Computed values

Within r2SCAN ΔSCF on r2SCAN+rVV10 geometries, an N atom (bonded to 2 C and Hf, and to Ge of the surface; one of 2 alike) of intact adsorbed Hf(NMe2)4 on bare Ge(100) in the p(2×2) buckled-dimer reconstruction (0.78 nm⁻² coverage) (remark: its lab check passed, but had no case like this) is found to have a N 1s core ionization energy (relative to the vacuum level of the surface with no adsorbate, calibrated using one experimental peak) of 403.74 eV.
Within PBEsol ΔSCF on HSE06 geometries, an O atom (bonded to 1 H at 0.96 Å, 1 Al at 1.88 Å and 1 Ga at 1.97 Å; bonded to the added H; 0.4 Å into the amorphous Al2O3 from the interface) at an O vacancy with added 2 H (charge +2; 0.9 Å into the amorphous InGa3Zn2O8 from the interface) in a stack of amorphous Al₂O₃ film on amorphous InGa₃Zn₂O₈ (remark: atoms' shifts narrowly missed their lab check; one small model of the interface; includes a wider rearrangement of the stack) is found to have an O 1s binding energy shift relative to the average inside the defect-free amorphous Al₂O₃ of 0.59 eV, an initial-state contribution to the O 1s core-level shift relative to the mean line position inside defect-free amorphous Al₂O₃ of 0.52 eV and a screening contribution to the O 1s binding-energy shift with respect to the average inside the a-Al₂O₃ without the defect of 0.07 eV.
the reactant complex of the gas-phase oxidative addition Rh(acac)(CO) + HF → RhH(acac)F(CO) (singlet; acac: acetylacetonate) was studied in ωB97M-V//ωB97X-D3(BJ) (remark: not checked against measurements), where its enthalpy relative to the separated reactants at 298 K equals -61.3 kJ/mol.
The band of the C-C stretch of CH bonded to two C and Pt (mixed with the bend of CH bonded to two C and Pt; C-C stretch of CH3 bonded to C; the highest in wavenumber of 3 such; one mode per cell) at the reacting site after the step Pt(MeCp)Me3 → Pt(MeCp)Me2* + Me* on Ru(0001), with a quarter layer of O in hcp hollows (2×2) (1.0 nm² cell) was studied in r2SCAN+rVV10 (remark: not checked against measurements; the product may have lower forms), where its IR intensity per cell from the dynamic dipole normal to the surface equals 12 km/mol.
Within HSE06, a V_O carrying 2 extra H atoms near the Al₂O₃/In₀.₅Ga₀.₅As(110) heterointerface (0.3 Å inside the amorphous Al₂O₃ layer, measured from interface 1 with the upper (110) face of In₀.₅Ga₀.₅As) (remark: one site in one model; includes a wider rearrangement of the stack; the carrier is trapped on other atoms nearby; not checked against measurements) is found to have a −ΔE for the capture of 2 free H atoms, with q = +1 before and after capture of 2.95 eV.
Nb_3 on Si(111) terminated with 1 ML CH₃, counted as one CH₃ per top Si atom (lowest in energy among the flat-lying isomers) was studied in r2SCAN+rVV10, where its shortest Nb-Nb bond length in the cluster equals 2.35 Å, its shortest bond length to surface H equals 2.17 Å, its Bader net charge on the supported cluster (positive = electron-deficient) equals 0.40 e, its Σm_Hirshfeld over the cluster atoms (spin only) equals 0.9 Bohr magnetons and its adhesion energy from a single-point free-cluster reference at the supported geometry (positive if bound) equals 1.14 eV.
Within HSE06, the Si_Hf-V_O associate in o-hafnium oxide (Pca2₁) (charge -3, spin 1/2, on the O site with 3 Hf at a mean 2.10 Å, about C1 symmetry, nucleus: O with 1 Si at 1.79 Å and 2 Hf at 2.08 to 2.11 Å, 1.79 Å from the atom with the most spin) (remark: the electron may be partly the host's own) is found to have a principal component of A(¹⁷O) with the smallest absolute value of -22.3 MHz, a ¹⁷O A-tensor eigenvalue of intermediate magnitude of -22.7 MHz, a principal component of A(¹⁷O) with the largest absolute value of -33.0 MHz and a core-polarisation term of the isotropic ¹⁷O HFCC of 2.33 MHz.
Be-substituted AlP (F-43m, 1.56% Be occupancy on the Al site, 3.8×10²⁰ cm⁻³) (non-SOC calculation, ordered array of neutral impurities, host at its undoped r2SCAN lattice constants) was studied in HSE06 on r2SCAN geometries (remark: not checked against measurements), where its band velocity at the Fermi surface normalized to the undoped band's (corrected for the dopant array's band folding) equals 0.98, its spectral weight of the band crossing E_F after unfolding equals 93 %, its Be-projected weight of the band at E_F equals 1.0 % and its contribution of the replaced host atom to the band at the Fermi surface before doping equals 0.3 %.
The band of the torsion of OH bonded to Si (one mode per cell) at the reacting site before the step O-HfCl3* + H2Se → O-HfCl2(SeH)* + HCl (earlier: HfCl4 binds at O-H and loses Cl as HCl) on hydroxylated (101) face of α-cristobalite SiO₂ with 4.9 OH nm⁻² present as single silanols (1.6 nm² supercell) was studied in rev-vdW-DF2 (remark: such values missed their lab check in r2SCAN+rVV10), where its harmonic wavenumber equals 501 cm^-1.
Zn on Si's site in 3C-SiC (F-43m) (3C polytype, charge +1, spin 3/2, about Td symmetry, nucleus: C with 4 Si at 1.88 to 1.89 Å, 6.02 Å from the atom with the most spin, mean of 12 alike) was studied in HSE06, where its isotropic ¹³C hyperfine coupling constant equals 0.41 MHz, its ¹³C anisotropic hyperfine parameter b (A∥ = a + 2b) equals 0.43 MHz, its Voronoi atomic spin population ρ equals 0.011 electrons and its p-projected spin magnetization within the atom's PAW sphere equals 0.007 electrons.
Mgᵢ in zinc-blende indium arsenide (defects of charge +2 at 1 × 10²⁰ cm⁻³, no scattering by free electrons or holes) was studied in PBEsol (partly with r2SCAN force constants) + T-matrix and Boltzmann transport (remark: the same calculation in r2SCAN missed its lab check on dopants that give free carriers; the defect's scattering is probably a little low; the host's gap nearly or wholly closes in this functional), where its LTC at 300 K with a 20 nm boundary MFP equals 2.42 W/mK, its LTC at 300 K with a 100 nm boundary MFP equals 4.73 W/mK and its LTC at 300 K with a 1000 nm boundary MFP equals 9.23 W/mK.
An O atom (bonded to 3 In and 1 Ga; to 2 In and 1 Ga without the defect; 2.58 Å from the defect) at an O vacancy with one H 4.4 Å away (charge +1; as H on metal; the missing O was bonded to 2 Ga and 1 Zn; the metals nearest to the vacant site are Ga at 1.8 Å, Ga at 2.0 Å, Zn at 2.7 Å, Zn at 2.9 Å and Zn at 3.2 Å) in amorphous InGaZnO4 (cooled at 3 K/ps) was studied in r2SCAN (remark: not checked against measurements; a learned potential made the glass; without the cell's charged background, about 0.2 eV higher per unit of positive charge; with the core hole its sign may differ), where its initial-state O 1s core-level binding energy shift relative to the O average in the defect-free film equals 0.18 eV and its O 1s binding energy shift without final-state effects, relative to the same atom in the absence of the defect equals 0.13 eV.
An In atom (bonded to 6 O; 2.84 Å from the defect) at interstitial H (charge +1; as a hydroxyl; nearest metals In at 2.4 Å, In at 2.6 Å, In at 2.7 Å, In at 2.8 Å and In at 3.1 Å) in non-crystalline In–Ga–Zn oxide with [In]:[Ga]:[Zn] = 10:1:1 was studied in LAK on r2SCAN geometries (remark: such values missed their lab check, which had only other elements; a learned potential made the glass), where its C_Q(¹¹⁵In) equals 164 MHz.
Within HSE06 ΔSCF on r2SCAN+rVV10 geometries, an N atom (bonded to 2 C and Mo) of intact adsorbed Mo(NtBu)2(NMe2)2 on amorphous Al₂O₃ bearing 7.2 OH groups per square nanometer (0.45 nm⁻² coverage) (remark: not checked against measurements; one small patch, and a learned potential made the glass; the surface is metastable, as it has a lower form; at best metastable, as a reacted form is lower; a bond of the surface opens) is found to have a N 1s CLS relative to N bonded to 2 C and one Mo in free bis(tert-butylimido)bis(dimethylamido)molybdenum of 0.56 eV.
Within HSE06 on r2SCAN geometries, an O atom (bonded to 1 In and 3 Zn; 3.47 Å from the defect) at an O vacancy (charge +2; the missing O was bonded to 1 Ga and 3 Zn; nearest metals Zn at 2.3 Å, Zn at 2.5 Å, Zn at 2.6 Å, Ga at 2.8 Å and Zn at 3.2 Å) in non-crystalline In–Ga–Zn oxide with [In]:[Ga]:[Zn] = 1:3:6 (remark: such values missed their lab check; a learned potential made the glass; includes a lasting rearrangement of the glass) is found to have an oxygen-17 quadrupolar coupling C_Q of 2.56 MHz.
wurtzite GaN with Sr on 8.33% of the cation sites and Hf on 8.33% of the cation sites (stress-free, one quasi-random Ga40Sr4Hf4N48 cell) was studied in r2SCAN (remark: the same calculation in r2SCAN+rVV10 missed its lab check), where its ε_∞ perpendicular to c equals 5.75 and its ε_∞,∥ equals 5.94.
the surface reaction CHCC(a) → CH(a) + C2(a) on (Sc,Si)-terminated ScSi(010) in the c < a < b axis convention was studied in rev-vdW-DF2 (remark: not checked against measurements), where its reaction energy E_rxn, non-interacting separate adsorbates equals 0.28 eV.
Within r2SCAN-D4//rev-vdW-DF2, solid Hf2(acac)2(OiPr)6 (hypothetical molecular crystal built by substitution in the Zr analogue's structure, P1̄, 1 f.u. in the primitive cell) (remark: the same calculation in rev-vdW-DF2 missed its lab check on differences between like compounds; melting and decomposition are ignored; this method overstates metal-organics' vapor pressures, on average over tenfold) is found to have a log10(p_vap/Pa) at 25 °C of -2.3, a log10(p_vap/Pa) at 100 °C of 2.7, a log10(p_vap/Pa) at 150 °C of 5.0, a log10(p_vap/Pa) at 200 °C of 6.9 and an equilibrium sublimation temperature at p = 1 Torr of 362 K.
The Be_Al-Si_Al associate in wurtzite aluminum nitride (charge +1, spin 1/2, about Cs symmetry, nucleus: Al with 4 N at 1.87 to 1.90 Å, 1.89 Å from the atom with the most spin, mean of 2 alike) was studied in DD-PBE0 on HSE06 geometries (remark: the isotropic part lacks core polarization), where its ²⁷Al Fermi contact coupling A_iso equals -27.2 MHz and its ²⁷Al dipolar hyperfine coupling b (A_∥ = a_iso + 2b) equals 1.02 MHz.
The Mg_Zr-Y_Zr associate in monoclinic zirconia (P2₁/c) (charge -1, atom: O with 1 O at 1.49 Å, 1 Mg at 2.07 Å, 1 Zr at 2.23 Å and 1 Y at 2.86 Å, 2.1 Å from the defect) was studied in r2SCAN ΔSCF (remark: such values missed their lab check), where its O 1s binding energy shift with respect to the corresponding site in the pristine bulk equals 2.10 eV, its ΔE_B(O 1s) relative to the perfect-crystal O site average equals 1.87 eV, its initial-state term of ΔE_B(O 1s) (defective minus perfect crystal, same site) equals 1.81 eV and its final-state relaxation contribution to the O 1s BE shift from the perfect-lattice value at the same site equals 0.29 eV.
Within PBEsol, polar orthorhombic (Pca21) HfO2 with La on 6.25% of the cation sites and W on 3.12% of the cation sites (stress-free, one quasi-random Hf29La2WO64 cell) (remark: not checked against measurements) is found to have an isotropic aggregate bulk modulus, (K_V + K_R)/2 of 203 GPa and a Hill-averaged shear modulus of 102 GPa.
A Ga atom (bonded to 5 O; 2.94 Å from the defect) at an O vacancy with one H 2.3 Å away (charge -1; as H on metal; the missing O was bonded to 3 Ga; the metals nearest to the vacant site are Ga at 1.0 Å, Ga at 1.7 Å, Ga at 3.0 Å, Ga at 3.5 Å and Ga at 3.6 Å) in Ga₂O₃ (amorphous) was studied in HSE06 on r2SCAN geometries (remark: such values missed their lab check; a learned potential made the glass; metals trap two of the electrons; includes a lasting rearrangement of the glass), where its ⁷¹Ga quadrupolar coupling constant C_Q equals -8.7 MHz.
Within HSE06 on r2SCAN+rVV10 geometries, B3-type ZnO:Y with cation-site occupancies of 4.17% Y and 2.08% compensating vacancies (stress-free, Zn₄₅Y₂O₄₈ SQS supercell, one configuration) (remark: not checked against measurements) is found to have a valence band top measured from that of the wurtzite phase, using anion alignment of -0.05 eV and a conduction band edge position relative to the wurtzite conduction band edge, aligned at the anions of -0.09 eV.
Be migration by the vacancy mechanism in NbAl3 (I4/mmm) (on Al's site, paired with a vacancy of Al) was studied in r2SCAN, where its local magnetic moment on Be in the transition state equals 0 Bohr magnetons, its defect relaxation volume in the saddle-point configuration equals -3.7 Å^3, its d_min(Be-Al) at the TS equals 2.32 Å and its d_min(Be-Nb) at the TS equals 2.57 Å.